Calculated properties

Q: What does r²SCAN+rVV10 give for Cs2TlErBr6 in No. 14 (remark: 4f moments left out)?
A: The net moment is 0.00 μB/atom.

Q: What does r2SCAN meta-GGA give for Dy2MgS4 in No. 122?
A: The energy of formation is -2.12 eV/atom.

Q: What does r²SCAN+rVV10 give for the (121) surface of AgCuZnGeTe4 in I-4?
A: The surface energy is 0.48 J/m2.

Task: estimate the r2SCAN meta-GGA result for a (11-20) slab of In3SnGeSbAs2 in No. 160.
Answer: surface energy 0.57 J/m2

Task: estimate the r2SCAN meta-GGA result for K5Ba3Nb4Mo4O24 in C2.
Answer: density 5.64 g/cm³, energy above competing phases 5 meV/atom, cohesive energy 5.84 eV/atom and states at Fermi level 0.21 per eV per atom

Task: estimate the r2SCAN meta-GGA result for a (110) slab of CaNbV2N5 in No. 63.
Answer: work function 3.86 eV

Task: estimate the r2SCAN meta-GGA result for ZnHf2O5 in No. 36.
Answer: energy of formation -3.11 eV/atom

Task: estimate the r2SCAN meta-GGA result for Cd3Be2O5 in No. 139.
Answer: net moment 0.00 μB/atom